Calculated properties

MoNbRuTi in No. 216 was studied in DFT (PBE), where its formation energy per atom equals -0.35 eV atom⁻¹.
HfAu2Al in Fm-3m was studied in TPSS (remark: doubtful: it includes the strain energy of another functional's geometry), where its formation energy per atom equals -0.50 eV atom⁻¹.